Crystal	Symmetry	Case	Method	Remark	Result
Hf5Cd4Al	P4/mmm	-	r2SCAN+SOC	-	density of states N(E) averaged over approximately E_F ± 0.2 eV 0.835 states/eV per atom
Mg3Sn2Se2Te3	C2/m	-	MACE-MPA-0 (machine-learned potential)	without LO-TO splitting	highest-frequency Γ mode without LO–TO splitting 246 1/cm
ordered Sn0.625Ge0.375O	P4mm	(001) plane strained biaxially by +2.4%	rev-vdW-DF2	-	hole conductivity effective mass (directional harmonic mean) 2.659 m₀; strain-induced change in total energy 9.654 meV per atom; average of the two in-plane principal stresses (tension taken as positive) 3.933 GPa
Li2InScSSe3	P1	-	r2SCAN	-	electron effective mass 0.80 m₀
CaPt2Al	P4/mmm	-	HSE06	-	calculated bandgap energy 0.00 eV
Ba2Pt3CuSn4	P-4m2	-	HSEsol+SOC	-	calculated bandgap energy 0.00 eV
Fe3Ni4	R3	-	r2SCAN	-	net spin moment 1.66 μ_B/atom
RbKCu2C4	P-4m2	at 4 GPa	rSCAN	-	atomic volume 19.6 Å³/atom
C10H8	P21/c	at 1.5 GPa	rVV10	without LO-TO splitting	highest-frequency Γ mode without LO–TO splitting 3131 1/cm
In2Ga3Al2P7	R3m	-	PET-OMat-S (machine-learned potential)	-	atomic volume 22.4 Å³/atom
Mg3CdZnSeTe4	Cm	-	DD-RSH-CAM	-	calculated lowest direct band-gap energy E_dir 2.698 eV
AgIrPt4Al8	P2/m	-	rev-vdW-DF2	-	heat of formation -0.83 eV per atom
HgMn3Se3Te	P3m1	(11-20)-layered antiferromagnetic order	r2SCAN	-	atomic volume 27.5 Å³/atom
C42H24N16O2	P-1	-	rVV10	-	B_0 16 GPa
BaCaSn2O6	P4/mmm	-	r2SCAN	-	atomic volume 13.6 Å³/atom
MgZn4SSe4	R3m	(10-10) plane strained biaxially by -0.75%	r2SCAN	-	calculated bandgap energy 2.04 eV